wurtzite GaN [P63mc], Mn on Ga's site next to Sc on Ga's site, charge +1, spin 3/2, about Cs symmetry, nucleus: Ga with 4 N at 1.93 to 1.98 Å, 3.25 Å from the atom with the most spin, mean of 2 alike; DD-PBE0 on HSE06 geometries (remark: the isotropic part lacks core polarization); isotropic hf interaction constant a of ⁶⁹Ga: 11.1 MHz; b(⁶⁹Ga) (axial hf term, A∥ = a + 2b): 0.67 MHz
beta-Ga2O3 [C2/m], Mo on Ga's site, charge +2, spin 1/2, on the Ga site with 6 O at a mean 2.00 Å, about Cs symmetry, nucleus: Ga with 6 O at 1.91 to 2.11 Å, 3.14 Å from the atom with the most spin, mean of 2 alike; PBEsol on HSE06 geometries (remark: the isotropic part lacks core polarization); isotropic hf interaction constant a of ⁶⁹Ga: 208 MHz; b(⁶⁹Ga) (axial hf term, A∥ = a + 2b): 3.96 MHz